Simulation summary

Compound & Space group & Case & Functional & Remark & Result \\
\hline
tetragonal strontium stannate & I4/mcm & +3% equibiaxial strain in (001) & r2SCAN+D3(BJ) & doubtful & hole mass (harmonic mean over directions) 1.647 m_e \\
Mg2Co5O7 & Imm2 & - & PET-OMat-S (machine-learned potential) & without LO-TO splitting & highest zone-center phonon 613 cm⁻¹ \\
Ti4CN3 & Cmmm & -1.6% uniaxial strain along [010] & DFT (PBEsol) & - & density of states within about 0.2 eV of the Fermi level 0.357 states/eV per atom; energy relative to the unstrained cell 4.536 meV/atom; uniaxial stress, positive in tension -9.511 GPa \\
InScCl6 & C2 & - & r2SCAN+D3(BJ) & doubtful & electron effective mass 1.59 electron masses \\
calcium osmium bismuth oxide Ca2OsBiO6 & R-3 & - & HSE12 & - & theoretical band gap 2.1 eV \\
chromium nitride Cr4N & Pm-3m & - & MS-PBEl & - & volume 11 Å³ per atom \\
C6H4Br2O2Se & Pc & - & DFT-LDA & - & theoretical band gap 2.7 eV \\
zirconium molybdenum tungsten oxide ZrMoWO8 & Cm & at 12 GPa & GW (G0W0 from PBE) & - & theoretical smallest direct gap 4.624 eV \\
AgCuBi2O2Se2 & P-4m2 & - & DFT (PBEsol) & doubtful: the gap is so narrow that the bands may be inverted & hole mass (harmonic mean over directions) 0.401 m_e \\
intermetallic TaW2Mo8 & C2/m & - & SevenNet-l3i5 (machine-learned potential) & - & lowest optical phonon at the zone centre (negative if imaginary) 95.84 cm⁻¹ \\
intermetallic Co4Ga3Pb & R-3m & - & r2SCAN meta-GGA & - & elastic constant C33 138.0 GPa; elastic constant C44 33.68 GPa; Poisson's ratio (Hill average) 0.355; longitudinal speed of sound in a polycrystal 4.391 km/s; transverse speed of sound in a polycrystal 2.081 km/s; elastic Debye temperature 294.3 K \\
V2Au3 & I4/mmm & - & DFT (PBEsol) & - & volume 15 Å³ per atom \\
intermetallic Pd3Ag6Sn2Bi & P3m1 & - & PET-OMat-S (machine-learned potential) & without LO-TO splitting & highest zone-center phonon 168 cm⁻¹ \\
Sc2S2Te & Immm & +3% (001) biaxial strain, out-of-plane dimension fixed & GLLB-SC & - & electron effective mass 0.81 electron masses \\
intermetallic Fe2Pd3Pt2Ni & Pmm2 & - & MACE-MPA-0 (machine-learned potential) & - & formation energy -0.1 eV per atom \\
molybdenum diselenide & R-3m & in the unit cell of SnSe2 & PBEsol+SOC & - & magnetic moment 0.1 μB per atom \\
ordered In1.5Al0.5NAs & Pmm2 & - & PET-MAD-S 1.6 (machine-learned potential) & - & formation energy -0.2 eV per atom \\
CuInSnTeSe3 & P1 & +2.4% [010] uniaxial strain & HSE06 hybrid DFT & - & theoretical smallest direct gap 1.263 eV; energy relative to the unstrained cell 1.334 meV/atom; uniaxial stress, positive in tension 0.669 GPa \\
Ca2LaPt2PdGe3 & Amm2 & on the lattice of Ca2LaPt2PdSn3 & DFT (PBEsol) & - & elastic Debye temperature 178.4 K \\
Cs2Rb2KCuSb2 & R-3m & +2% (10-10) biaxial strain, out-of-plane dimension fixed & r2SCAN meta-GGA & - & electron effective mass 0.22 electron masses \\
MoPtSe2Te2 & P-3m1 & - & r2SCAN+rVV10 & - & volume 24 Å³ per atom \\
OsS2Cl12 & C2/m & - & r2SCAN+rVV10 & - & magnetic moment 0.1 μB per atom \\
SnGe3Si10 & R3m & -1% equibiaxial strain in (0001) & PET-OMat-S (machine-learned potential) & - & volume 22 Å³ per atom \\
K2TaCl6 & Fm-3m & +1% biaxial strain in the (110) plane & r2SCAN+rVV10 & - & density of states within about 0.2 eV of the Fermi level 1.002 states/eV per atom \\
ordered CdAlSi0.5Ge0.5O4F & C2 & - & SevenNet-0+D3(BJ) (machine-learned potential) & - & formation energy -2.4 eV per atom \\
CaPb2Te3 & P-3m1 & - & PET-OMAD-S (machine-learned potential) & - & elastic constant C44 36.28 GPa; Poisson's ratio (Hill average) 0.249; longitudinal speed of sound in a polycrystal 3.020 km/s; transverse speed of sound in a polycrystal 1.745 km/s; elastic Debye temperature 179.8 K \\
intermetallic MoIr3Al2 & P4/mmm & - & SG4 & - & elastic constant C33 394.7 GPa; elastic constant C44 189.1 GPa; Poisson's ratio (Hill average) 0.261; longitudinal speed of sound in a polycrystal 5.809 km/s; transverse speed of sound in a polycrystal 3.305 km/s; elastic Debye temperature 456.7 K \\
francium zinc phosphide Fr4ZnP2 & R-3m & in the unit cell of Fr4CdP2 & r2SCAN meta-GGA & - & mean distance to the nearest neighbour 3.118 Å; mean distance from the Zn site to its 2 nearest neighbours 2.219 Å \\
NbPt2 & Fd-3m & - & PET-OMat-S (machine-learned potential) & - & formation energy -0.3 eV per atom \\
A15 V3Ir & Pm-3n & +2.4% biaxial strain in the (110) plane, other dimensions held & DFT (PBEsol) & - & energy relative to the unstrained cell 26.18 meV/atom; mean in-plane stress, positive in tension 12.69 GPa \\
yttrium scandium germanide YSc2Ge4 & Immm & - & PET-OMat-S (machine-learned potential) & - & lowest optical phonon at the zone centre (negative if imaginary) 67.94 cm⁻¹ \\
C18H14O2Se2 & P-1 & +3% equibiaxial strain in (001) & r2SCAN50 & - & theoretical band gap 3.8 eV \\